Calculated properties

pristine monoclinic HfO2(001), C atom (bonded to O and Co, and to O of the surface; one of 2 alike) of intact adsorbed CoCp(CO)2, coverage 0.95 per nm² by HSE06 ΔSCF on r2SCAN+rVV10 geometries (remark: not checked against measurements; the surface is metastable, as it has a lower form; a bond of the surface opens; less sure, as electrons probably drifted into a level that the hole pulls down) => core-level C 1s binding-energy shift (relative to C bonded to O and Co in gaseous CoCp(CO)2) -0.32 eV
SiO2/4H-SiC(11-20), C atom (bonded to 1 C at 1.56 Å and 3 Si at 1.92 to 1.95 Å; 1.7 Å from the defect's centre; 5.5 Å into the 4H-SiC from the interface) at a Si vacancy (charge +1; spin moment 1 μB; 6.8 Å into the 4H-SiC from the interface) in a stack by HSE06 ΔSCF (remark: atoms' shifts narrowly missed their lab check; one small model of the interface; the mean of any spin-split line; atoms move off their sites) => EB(C 1s, with defect) − EB(C 1s, same atom without defect) 1.11 eV
Ru(0001), with a full layer of H in fcc hollows, C atom (in C8H23N2Si; bonded to 2 H, N and C; C-N 1.46 Å, C-C 1.52 Å; one of 2 alike) of reacted SiH2(NEt2)2 (turned into C8H23N2Si (with H from the slab, on Ru)), coverage 0.63 per nm² by PBEsol ΔSCF on r2SCAN+rVV10 geometries (remark: not checked against measurements; other products may be lower; the hole is probably overscreened in this small cell) => core-level C 1s binding-energy shift (relative to C bonded to 2 H, N and C in gaseous SiH2(NEt2)2, after adding the adsorbate-free surface's work function) -0.24 eV
pristine (0001) facet of β-phase Si3N4, C atom (bonded to 3 H and C; C-C 1.54 Å; one of 3 alike) of intact adsorbed W(NtBu)2(NMe2)2, coverage 0.67 per nm² by r2SCAN ΔSCF on r2SCAN+rVV10 geometries (remark: not checked against measurements; the surface is metastable, as it has a lower form; partly dissociated, with a bond stretched by over 18%) => core-level C 1s binding-energy shift (relative to C bonded to 3 H and C in gaseous W(NtBu)2(NMe2)2) 1.14 eV, initial-state part of the C 1s shift (relative to C bonded to 3 H and C in gaseous W(NtBu)2(NMe2)2) 2.06 eV, final-state (screening) part of the C 1s shift (relative to C bonded to 3 H and C in gaseous W(NtBu)2(NMe2)2) -0.92 eV